TiMoAlC (space group P-3m1, trigonal), P = 6 GPa
functional: GGA-PBEsol
density of states within about 0.2 eV of the Fermi level: 0.303 states/eV per atom

titanium phosphide (TiP) (space group P63/mmc, hexagonal)
functional: GGA-PBEsol
density of states within about 0.2 eV of the Fermi level: 0.375 states/eV per atom

MnPt3 (space group Pm-3m, cubic), lattice parameters set to MnNi3 values
functional: GGA-PBEsol
density of states within about 0.2 eV of the Fermi level: 0.799 states/eV per atom
mean Fermi velocity: 4.313 10⁵ m/s
spin polarisation near the Fermi level: 44.79 %
largest spin moment on one atom: 3.086 μB
experimental value: unstrained MnPt3 (Cu3Au type, Pm-3m): ordered moment 3.64 μB (for Mn, ordered state)

gallium (Ga) (space group Cmce, orthorhombic), uniaxial [010] strain of -1%
functional: GGA-PBEsol
density of states within about 0.2 eV of the Fermi level: 0.228 states/eV per atom
mean Fermi velocity: 7.839 10⁵ m/s
energy relative to the unstrained cell: 0.677 meV/atom
uniaxial stress, positive in tension: -1.031 GPa